DFT results

r²SCAN+rVV10 run on restructured clean β-Si3N4(0001) after N-to-Cl exchange of 0.7 N nm⁻² at 3 Cl per N removed, surface area of 1.50 nm² per cell (remark: a rebuilt layer, which a real surface needn't reach; from a provisional projection) finished: mean ICOHP of the intact Si–N back bonds before modification, for surface Si bonded to 1 Cl of the added atoms = -7.76 eV, final-state average ICOHP of the unbroken back bonds to N of surface Si atoms having 1 added Cl neighbors = -7.81 eV
r²SCAN+rVV10 run on AlN(0001) (initially 0.75 ML NH2 + 0.25 ML NH3 filling the Al top sites) with 3.0 F atoms per nm² in place of NH2, surface area of 1.00 nm² per cell (remark: from a provisional projection; the polar slab has an unscreened field) finished: mean ICOHP of the intact Al–N back bonds before modification, for surface Al bonded to 1 F of the added atoms = -5.56 eV, final-state average ICOHP of the unbroken back bonds to N of surface Al atoms having 1 added F neighbors = -5.73 eV
r²SCAN+rVV10 run on clean TiN(100) surface after uptake of 5.6 F atoms/nm², surface area of 0.71 nm² per cell (remark: from a provisional projection) finished: mean ICOHP of the intact Ti–N back bonds before modification, for surface Ti bonded to 1 F of the added atoms = -3.52 eV, final-state average ICOHP of the unbroken back bonds to N of surface Ti atoms having 1 added F neighbors = -2.94 eV
r²SCAN+rVV10 run on previously adsorbate-free (10-10) face of GaN loaded with 6.1 HCl per square nanometer, surface area of 0.99 nm² per cell (remark: from a provisional projection) finished: mean ICOHP of the intact Ga–N back bonds before modification, for surface Ga bonded to 1 Cl of the added atoms = -6.69 eV, final-state average ICOHP of the unbroken back bonds to N of surface Ga atoms having 1 added Cl neighbors = -5.46 eV
r²SCAN+rVV10 run on cubic TaN(100) from a bare start, with 1.3 N per nm² substituted, each by 3 F, surface area of 0.77 nm² per cell (remark: from a provisional projection; r2SCAN+rVV10's magnetism here may be an artefact; the starting surface has a lower form) finished: mean ICOHP of the intact Ta–N back bonds before modification, for surface Ta bonded to 1 F of the added atoms = -4.11 eV, final-state average ICOHP of the unbroken back bonds to N of surface Ta atoms having 1 added F neighbors = -3.86 eV